{"formula": "rock-salt NbC", "sg": "Fm-3m", "case": "Sb substituting for Nb, 1 in 16", "xc": "TM", "remark": "doubtful: it includes the strain energy of another functional's geometry", "energy of substitution [eV]": 5.54}
{"formula": "ordered ZnAs0.25P1.75", "sg": "P1, no. 1", "xc": "r²SCAN", "formation enthalpy [eV per atom]": -0.30}
{"formula": "HfCoNi4", "sg": "F-43m, no. 216", "case": "neutral V_{Ni}, 24-atom supercell", "xc": "GGA-PBEsol", "D(E) averaged from about 0.4 eV below to about 0.4 eV above E_F [states/eV per atom]": 1.307, "spin polarization ratio near the Fermi energy [%]": -50.60, "M_tot per cell [Bohr magnetons]": 9.094, "largest on-site spin moment [Bohr magnetons]": 1.556}
{"formula": "Nb3TeCl7", "sg": "P-3m1, no. 164", "case": "atomically thin sheet, 2-layer", "xc": "r2SCAN+rVV10", "orientationally averaged effective hole mass (harmonic average) [mₑ]": 2.777}
{"formula": "Ru6CoAg", "sg": "P4/mmm, no. 123", "case": "Ni_{Co}, 1 out of 4", "xc": "r²SCAN", "energy of substitution [eV]": 0.04}
{"formula": "BaAgSn (100)", "sg": "P4/nmm, no. 129", "case": "4.9 Å thick film", "xc": "r2SCAN+SOC", "calculated energy gap [eV]": 0.00}
{"formula": "CaMgP2Se6", "sg": "R3, no. 146", "case": "atomically thin sheet, 3-layer", "xc": "HSE06+D3", "average nearest-neighbor distance [Å]": 2.321, "vertical distance between the top and bottom atoms [Å]": 17.46, "average layer spacing d_avg [Å]": 6.976}
{"formula": "TiPd2Sn", "sg": "I4/mmm", "xc": "PBEsol+DMFT", "max. long-lived d moment (PM state) [Bohr magnetons]": 0.220, "maximum instantaneous local moment of a d shell [Bohr magnetons]": 1.635, "effective mass enhancement": 1.222}
{"formula": "YLu7C3N", "sg": "Cm, no. 8", "xc": "r2SCAN+SOC", "remark": "doubtful: it includes the strain energy of another functional's geometry", "mixing enthalpy with respect to R-3m Y8C3N and R-3m Lu8C3N [meV per atom]": 2.583}
{"formula": "Ba2TiSnO6", "sg": "Fm-3m, no. 225", "case": "F_{O}, 1 out of 24", "xc": "PBEsol+U", "calculated largest E_g near the Fermi energy [eV]": 2.672, "calculated gap between the highest occupied and lowest unoccupied levels [eV]": 0.000}
{"formula": "TaNb2Ge6", "sg": "C222", "case": "(001) surface, 6.7 Å film", "xc": "GGA-PBEsol", "calculated energy gap [eV]": 0.00}
{"formula": "TaIr2Co", "sg": "Ama2, no. 40", "xc": "r²SCAN", "D(E) averaged from about 0.4 eV below to about 0.4 eV above E_F [states/eV per atom]": 0.565}
{"formula": "Sc3HfPd4", "sg": "R-3m, no. 166", "case": "W_{Hf}, 1 out of 4", "xc": "r2SCAN+SOC", "remark": "doubtful", "energy of substitution [eV]": 3.02}
{"formula": "TiTaSb (100)", "sg": "I4/mmm, no. 139", "case": "6.0 Å thick film", "xc": "r2SCAN+SOC", "E_vac − E_F [eV]": 4.24}
{"formula": "NbTe5", "sg": "Cmcm", "case": "Hf substituting for Nb, 1 in 6", "xc": "r2SCAN+D3(BJ)", "cell parameter a [Å]": 3.838, "unit-cell parameter b [Å]": 14.53, "c [Å]": 13.86, "doped-site bond distance d_avg, averaged over the 8 nearest neighbours [Å]": 2.941, "volume change per atom [%]": 1.302}
{"formula": "Sc2GaAlN4", "sg": "Pm, no. 6", "case": "neutral Al_{Sc} (site 1 of 2), 32-atom supercell", "xc": "HSE", "calculated largest E_g near the Fermi energy [eV]": 3.872, "calculated gap between the highest occupied and lowest unoccupied levels [eV]": 3.872}